Zr3InH in #221 by anisotropic Eliashberg theory in PBEsol => anisotropic Eliashberg Tc 2.9 K
LiNiAl5 in #123 by anisotropic Eliashberg theory in PBEsol => anisotropic Eliashberg Tc 0.0 K
YScB4 in #191 by anisotropic Eliashberg theory in PBEsol => anisotropic Eliashberg Tc 0.3 K
BaGeSi in #156 by anisotropic Eliashberg theory in PBEsol => anisotropic Eliashberg Tc 0.0 K
TlInBi in #194 by anisotropic Eliashberg theory in PBEsol => anisotropic Eliashberg Tc 4.1 K
LiGa2Al in #123 by anisotropic Eliashberg theory in PBEsol => anisotropic Eliashberg Tc 1.7 K
TaNb6Bi in #200 by anisotropic Eliashberg theory in PBEsol => anisotropic Eliashberg Tc 0.4 K
RbHg2 in #74 by anisotropic Eliashberg theory in PBEsol => anisotropic Eliashberg Tc 1.7 K
Th2PtSi3 in #44 by anisotropic Eliashberg theory in PBEsol => anisotropic Eliashberg Tc 0.0 K
RhBe4Ge in #216 by anisotropic Eliashberg theory in PBEsol => anisotropic Eliashberg Tc 0.1 K
La6InAl in #123 by anisotropic Eliashberg theory in PBEsol => anisotropic Eliashberg Tc 10.8 K
Zr4PtCu in #97 by anisotropic Eliashberg theory in PBEsol => anisotropic Eliashberg Tc 2.2 K
ZnInGa3 in #107 by anisotropic Eliashberg theory in PBEsol => anisotropic Eliashberg Tc 3.8 K
NaIn2 in #74 by anisotropic Eliashberg theory in PBEsol => anisotropic Eliashberg Tc 2.3 K
KNa3Ra2 in #194 by anisotropic Eliashberg theory in PBEsol => anisotropic Eliashberg Tc 0.0 K
CaScAl4 in #166 by anisotropic Eliashberg theory in PBEsol => anisotropic Eliashberg Tc 0.0 K